r2SCAN+rVV10 run on hexagonal Bi3Th5Sb (space group #193) finished: volume = 30.2 Å3/atom
PBEsol, at 300 K with vibrations run on tetragonal Rh8ThLuB8 (space group #115) finished: atomic volume at 300 K with phonon contributions (PBEsol) = 11.68 Å3/atom